{"formula": "BiGa3Nb12O36", "sg": "Cm, monoclinic", "xc": "r2SCANh", "E_form [eV atom⁻¹]": -2.63}
{"formula": "Hf2TiN2", "sg": "C2/m, monoclinic", "xc": "r2SCAN meta-GGA", "E_form [eV atom⁻¹]": -1.61}
{"formula": "RuIr2Si2", "sg": "P-3m1, trigonal", "xc": "r2SCAN meta-GGA", "E_form [eV atom⁻¹]": -0.59}
{"formula": "Cu4O3", "sg": "I4_1/amd, tetragonal", "xc": "DFT (PBEsol)", "E_form [eV atom⁻¹]": -0.50}